First-principles data

With r²SCAN+rVV10, we obtain for the band of the symmetric Si-O stretch of O bonded to C and Si (mixed with the symmetric Si-O stretch of O bonded to two Si; motion of the slab's own bonds; one mode per cell) at the reacting site after the step O-H* + Si(nPr)(OMe)3 → O-Si(OMe)3* + C3H8 on amorphous SiO₂ with 4.1 OH/nm² (cell covering 1.5 square nanometres) (remark: one small patch, and a learned potential made the glass; the product may have lower forms; less sure, as it couples to atoms that were held) a relative contribution of the named vibration to the band of 43 %.